A complex of an yttrium-on-aluminum substitution and the aluminum vacancy in wurtzite AlN (P6₃mc) (net spin 2 μB at charge -1 and 1 μB at charge -2, in a metastable form at charge -2) was studied in r²SCAN (remark: such values missed their lab check), where its Franck–Condon shift dFC in charge state -1, from the geometry of charge state -2 equals 0.52 eV, its HR factor, q = -1, starting at the q = -2 geometry equals 8.8, its effective harmonic phonon energy of the q = -1 potential energy curve in the -1/-2 configuration coordinate diagram equals 46 meV, its Franck–Condon shift dFC in charge state -2, from the geometry of charge state -1 equals 0.55 eV, its HR factor, q = -2, starting at the q = -1 geometry equals 8.5 and its effective harmonic phonon energy of the q = -2 potential energy curve in the -1/-2 configuration coordinate diagram equals 51 meV.
Within r²SCAN, a cobalt substitutional in diamond-cubic Ge (Fd-3m) (net spin 0 μB at charge +1 and 1 μB at charge 0) (remark: may be a broken-symmetry spin state; one charge would lose its carrier to a band; this level is far from its measurements; such values missed their lab check) is found to have a Franck–Condon shift dFC in charge state +1, from the geometry of charge state 0 of 0.02 eV, a HR factor, q = +1, starting at the q = 0 geometry of 1.0, an effective harmonic phonon energy of the q = +1 potential energy curve in the +1/0 configuration coordinate diagram of 19 meV, a Franck–Condon shift dFC in charge state 0, from the geometry of charge state +1 of 0.02 eV, a HR factor, q = 0, starting at the q = +1 geometry of 1.0 and an effective harmonic phonon energy of the q = 0 potential energy curve in the +1/0 configuration coordinate diagram of 20 meV.
Within HISS, the gallium vacancy in β-Ga₂O₃ (on the Ga site with 4 O neighbours at a mean 1.84 Å, net spin 2 μB at charge -1 and 1 μB at charge -2, in a metastable form at charge -2) (remark: one charge is never the lowest (negative U); such values missed their lab check) is found to have a Franck–Condon shift dFC in charge state -1, from the geometry of charge state -2 of 1.41 eV, a HR factor, q = -1, starting at the q = -2 geometry of 34, an effective harmonic phonon energy of the q = -1 potential energy curve in the -1/-2 configuration coordinate diagram of 36 meV, a Franck–Condon shift dFC in charge state -2, from the geometry of charge state -1 of 1.44 eV, a HR factor, q = -2, starting at the q = -1 geometry of 33 and an effective harmonic phonon energy of the q = -2 potential energy curve in the -1/-2 configuration coordinate diagram of 39 meV.
Within HSE, nitrogen at an interstitial site in c-Si (net spin 0 μB at charge +1 and 1 μB at charge 0) (remark: such values missed their lab check) is found to have a Franck–Condon shift dFC in charge state +1, from the geometry of charge state 0 of 0.17 eV, a HR factor, q = +1, starting at the q = 0 geometry of 8.5, an effective harmonic phonon energy of the q = +1 potential energy curve in the +1/0 configuration coordinate diagram of 20 meV, a Franck–Condon shift dFC in charge state 0, from the geometry of charge state +1 of 0.10 eV, a HR factor, q = 0, starting at the q = +1 geometry of 4.4 and an effective harmonic phonon energy of the q = 0 potential energy curve in the +1/0 configuration coordinate diagram of 22 meV.
The silicon vacancy in sinoite (Si₂N₂O) (net spin 0 μB at charge -2 and 1 μB at charge -3, in a metastable form at charge -2) was studied in DD-r2SCAN (remark: a lower electronic state was found; such values missed their lab check), where its Franck–Condon shift dFC in charge state -2, from the geometry of charge state -3 equals 2.19 eV and its Franck–Condon shift dFC in charge state -3, from the geometry of charge state -2 equals 4.27 eV.
Within HISS, an iridium-on-silicon substitution in α-quartz SiO₂ (P3₂21) (net spin 1 μB at charge -2 and 2 μB at charge -3, in a metastable form at charge -2) (remark: a lower electronic state was found; the spin is unsure; an unsure charge correction; such values missed their lab check) is found to have a Franck–Condon shift dFC in charge state -2, from the geometry of charge state -3 of 1.42 eV, a HR factor, q = -2, starting at the q = -3 geometry of 53, an effective harmonic phonon energy of the q = -2 potential energy curve in the -2/-3 configuration coordinate diagram of 22 meV, a Franck–Condon shift dFC in charge state -3, from the geometry of charge state -2 of 1.76 eV, a HR factor, q = -3, starting at the q = -2 geometry of 57 and an effective harmonic phonon energy of the q = -3 potential energy curve in the -2/-3 configuration coordinate diagram of 26 meV.
Within r²SCAN, a ruthenium-on-aluminum substitution in alpha-Al₂O₃ (R-3c) (net spin 2 μB at charge -3 and 1 μB at charge -4, in a metastable form at charge -3) (remark: one charge is never the lowest (negative U); an unsure charge correction; from an extrapolated curve; such values missed their lab check) is found to have a Franck–Condon shift dFC in charge state -4, from the geometry of charge state -3 of 3.00 eV.
Copper at an interstitial site in baddeleyite-type HfO₂ (net spin 1 μB at charge +2 and 0 μB at charge +1) was studied in r²SCAN (remark: such values missed their lab check), where its Franck–Condon shift dFC in charge state +2, from the geometry of charge state +1 equals 1.71 eV and its Franck–Condon shift dFC in charge state +1, from the geometry of charge state +2 equals 1.35 eV.
A native silicon interstitial in 4H-SiC (P6₃mc) (net spin 0 μB at charge +4 and 1 μB at charge +3, in a metastable form at charge +4) was studied in HSE (remark: one charge is never the lowest (negative U); an unsure charge correction; such values missed their lab check), where its Franck–Condon shift dFC in charge state +4, from the geometry of charge state +3 equals 0.34 eV, its HR factor, q = +4, starting at the q = +3 geometry equals 6.5, its effective harmonic phonon energy of the q = +4 potential energy curve in the +4/+3 configuration coordinate diagram equals 44 meV, its Franck–Condon shift dFC in charge state +3, from the geometry of charge state +4 equals 0.38 eV, its HR factor, q = +3, starting at the q = +4 geometry equals 6.7 and its effective harmonic phonon energy of the q = +3 potential energy curve in the +4/+3 configuration coordinate diagram equals 48 meV.
Rhodium at an interstitial site in beta-Si₃N₄ (net spin 0 μB at charge -1 and 1 μB at charge -2) was studied in r²SCAN (remark: one charge is never the lowest (negative U); from an extrapolated curve; such values missed their lab check), where its Franck–Condon shift dFC in charge state -2, from the geometry of charge state -1 equals 0.93 eV and its HR factor, q = -2, starting at the q = -1 geometry equals 20.
Within r²SCAN, the lanthanum vacancy in hexagonal La₂O₃ (net spin 1 μB at charge -2 and 0 μB at charge -3) (remark: one charge is never the lowest (negative U); from an extrapolated curve; such values missed their lab check) is found to have a Franck–Condon shift dFC in charge state -2, from the geometry of charge state -3 of 0.68 eV and a HR factor, q = -2, starting at the q = -3 geometry of 25.
A complex of hydrogen at an interstitial site and a native oxygen interstitial in InGaZnO₄ (P2/m) (with its cations ordered, net spin 1 μB at charge 0 and 0 μB at charge -1) was studied in r²SCAN (remark: one charge is never the lowest (negative U); such values missed their lab check), where its Franck–Condon shift dFC in charge state 0, from the geometry of charge state -1 equals 0.52 eV, its HR factor, q = 0, starting at the q = -1 geometry equals 22, its effective harmonic phonon energy of the q = 0 potential energy curve in the 0/-1 configuration coordinate diagram equals 14 meV, its Franck–Condon shift dFC in charge state -1, from the geometry of charge state 0 equals 1.18 eV, its HR factor, q = -1, starting at the q = 0 geometry equals 41 and its effective harmonic phonon energy of the q = -1 potential energy curve in the 0/-1 configuration coordinate diagram equals 25 meV.
Within r²SCAN, a native oxygen interstitial in c-In₂O₃ (net spin 0 μB at charge +2 and 1 μB at charge +1, in a metastable form at charge +2) (remark: one charge would lose its carrier to a band; from an extrapolated curve; such values missed their lab check) is found to have a Franck–Condon shift dFC in charge state +2, from the geometry of charge state +1 of 1.05 eV and a Franck–Condon shift dFC in charge state +1, from the geometry of charge state +2 of 3.39 eV.
Within HSE, a cobalt-on-hafnium substitution in HfZrO₄ (Pc) (net spin 3 μB at charge -2 and 2 μB at charge -3) (remark: such values missed their lab check) is found to have a Franck–Condon shift dFC in charge state -2, from the geometry of charge state -3 of 1.38 eV, a HR factor, q = -2, starting at the q = -3 geometry of 51, an effective harmonic phonon energy of the q = -2 potential energy curve in the -2/-3 configuration coordinate diagram of 23 meV and an effective harmonic phonon energy of the q = -3 potential energy curve in the -2/-3 configuration coordinate diagram of 18 meV.
An osmium-on-zirconium substitution in monoclinic ZrO₂ (P2₁/c) (net spin 1 μB at charge -1 and 0 μB at charge -2) was studied in r²SCAN (remark: such values missed their lab check), where its Franck–Condon shift dFC in charge state -1, from the geometry of charge state -2 equals 1.00 eV, its HR factor, q = -1, starting at the q = -2 geometry equals 32, its effective harmonic phonon energy of the q = -1 potential energy curve in the -1/-2 configuration coordinate diagram equals 25 meV, its Franck–Condon shift dFC in charge state -2, from the geometry of charge state -1 equals 0.87 eV, its HR factor, q = -2, starting at the q = -1 geometry equals 32 and its effective harmonic phonon energy of the q = -2 potential energy curve in the -1/-2 configuration coordinate diagram equals 21 meV.
A complex of a silicon-on-gallium substitution and the arsenic vacancy in zinc-blende GaAs (F-43m) (net spin 0 μB at charge 0 and 1 μB at charge -1) was studied in HSE (remark: the same atoms are lower as another defect; such values missed their lab check), where its Franck–Condon shift dFC in charge state 0, from the geometry of charge state -1 equals 0.34 eV and its Franck–Condon shift dFC in charge state -1, from the geometry of charge state 0 equals 0.50 eV.
Within HISS, the zinc vacancy in wurtzite ZnO (P6₃mc) (net spin 1 μB at charge -1 and 0 μB at charge -2) (remark: such values missed their lab check) is found to have a Franck–Condon shift dFC in charge state -1, from the geometry of charge state -2 of 0.91 eV, a HR factor, q = -1, starting at the q = -2 geometry of 28, an effective harmonic phonon energy of the q = -1 potential energy curve in the -1/-2 configuration coordinate diagram of 28 meV, a Franck–Condon shift dFC in charge state -2, from the geometry of charge state -1 of 1.08 eV, a HR factor, q = -2, starting at the q = -1 geometry of 28 and an effective harmonic phonon energy of the q = -2 potential energy curve in the -1/-2 configuration coordinate diagram of 35 meV.
Within DD-r2SCAN, a native gallium interstitial in hexagonal GaN (net spin 1 μB at charge +2 and 0 μB at charge +1) (remark: such values missed their lab check) is found to have a Franck–Condon shift dFC in charge state +2, from the geometry of charge state +1 of 1.01 eV and a Franck–Condon shift dFC in charge state +1, from the geometry of charge state +2 of 0.98 eV.